DFT results

wurtzite Al₀.₈₃Sc₀.₁₇N containing 8.33 at.% gallium relative to total cations, σ = 0, single SQS configuration, Al₃₆Sc₈Ga₄N₄₈
functional: DFT-LDA
a: 3.166 Å
c: 4.980 Å